Computed values

Q: What does r2SCAN+D3(BJ) give for P substituting for Se (site 2 of 2) in AlSe (P-6m2) (1 in 16)?
A: The net spin moment of the cell is 1.001 μB and the largest spin moment on one atom is 0.185 μB.